1. LaHfNO2 in I212121, P substituting for N, 1 in 6: HSE06 substitution energy E_sub 2.38 eV